First-principles data

compound	space group	functional	remark	magnetic moment [Bohr magnetons per atom]
Cs2KMnF6	Fm-3m	hybrid DFT (HSE06)	-	0.40
1T-vanadium diselenide	P-3m1	vdW-DF2	-	0.35
titanium dibromide	P-3m1	BLYP	it relaxed far from the starting structure; in its own antiferromagnetic order	0.00
LaIr<sub>3</sub>	R-3m	r2SCAN+D4	-	0.00